Crystal & Symmetry & System & Functional & Remark & Result \\
\hline
Ta$_{5}$Pd (100) & Cmmm & t$_{film}$ = 9.2 Å & WC & - & work function 4.61 eV \\
Mg$_{5}$GaSn & P4/mmm & substitutional Si on the Ga site, 1/8 substitution & SG4 & doubtful & density of states within about 0.4 eV of the Fermi level 0.285 states/eV per atom \\
CuInSn (100) & P4/nmm & t$_{film}$ = 11.2 Å & N12 & - & work function 3.92 eV \\
Sc$_{4}$TiIn$_{5}$ (110) & P4/mmm & t$_{film}$ = 8.8 Å & DFT-r2SCAN & doubtful & surface energy 1.07 J/m2 \\
Sc$_{3}$AgIn$_{2}$ (10$\bar{1}$0) & P$\bar{3}$m1 & t$_{film}$ = 8.5 Å & DFT (LDA) & - & work function 3.43 eV \\
Ti3Ni2Au3 & P-62m & Sc substituting for Ti, 1 in 9 & optB88-vdW & doubtful: it includes the strain energy of another functional's geometry & substitution energy -0.75 eV \\
SrCoAsO$_{6}$ & P312 & - & PBEsol+U & - & net magnetic moment 0.22 μB/atom \\
PbTi3O7 & P21/m & Sc substituting for Ti (site 3 of 3), 1 in 12 & DFT-r2SCAN & - & substitution energy 1.05 eV \\